Q: What does r²SCAN+rVV10 give for the band of the torsion of OH bonded to Si (one mode per cell) at the reacting site after the step O-H* + HfCp(NMe2)3 → O-Hf(NMe2)3* + CpH on alpha-cristobalite SiO2 (101) surface carrying 4.9 × 10¹⁴ single silanols/cm² (A_cell = 1.6 nm²) (remark: such values missed their lab check in r2SCAN+rVV10; the product may have lower forms)?
A: The harmonic vibrational frequency is 1017 1/cm and the harmonic wavenumber after deuteration (H → D) is 724 1/cm.